{"compound": "rhombohedral BaTiO3", "space_group": "R3m", "system": "Si substituting for Ti, 11.1% Si", "method": "HSE", "calculated largest Eg near the Fermi energy [eV]": 4.097, "calculated E_gap (HOMO-LUMO) [eV]": 4.097, "measured": "undoped BaTiO3 (phase not stated): band gap = 3.41 eV (polycrystal, thermal gap extrapolated to 0 K from high-temperature redox enthalpies, high-temperature equilibrium conductivity)"}
{"compound": "Cd4Se3Te", "space_group": "Pc", "system": "Sb substituting for Se (site 1 of 3), 1 in 12", "method": "GGA-PBEsol", "calculated largest Eg near the Fermi energy [eV]": 0.244, "calculated E_gap (HOMO-LUMO) [eV]": 0.000}
{"compound": "HgLiCsSe2", "space_group": "I-4m2", "system": "substitutional Co impurity at the Li site, 1 of 5 replaced", "method": "DSH", "remark": "doubtful: the moment doesn't fit the electron count, so bands are partly filled on this k-mesh", "calculated largest Eg near the Fermi energy [eV]": 1.767, "calculated E_gap (HOMO-LUMO) [eV]": 0.000, "net spin magnetisation per cell [μB]": 2.5, "maximum local spin moment [μB]": 2.804}
{"compound": "UCdO4", "space_group": "R-3m", "system": "Ga substituting for Cd, 1 in 4", "method": "PBEsol+U+D4", "remark": "doubtful", "calculated largest Eg near the Fermi energy [eV]": 1.776}